Computed values

Mg-Zr-Sc-Ru compound MgZr2ScRu2 (I4mm) by TPSS (remark: doubtful: it includes the strain energy of another functional's geometry) -> formation energy from the elements -0.40 eV per atom
Ti4O5 (titanium oxide) (I4/m), ε_biax = -1% in the (100) plane by PBEsol+DMFT -> largest long-lived d-shell local moment in the paramagnetic state 0.178 Bohr magnetons, largest instantaneous d-shell magnetic moment 1.433 Bohr magnetons, quasiparticle mass renormalization 1.336
Ba-Mg-La-Co compound BaMg2LaCo (P4/mmm) by PBEsol -> formation energy from the elements -0.05 eV per atom
Ni6SiGe (R-3m), +1% uniaxial strain along [0001] by r2SCAN -> average DOS within approximately ±0.4 eV of the Fermi level 0.632 states/eV per atom, strain energy Es 1.053 meV/atom, σ (uniaxial, tension positive) 3.183 GPa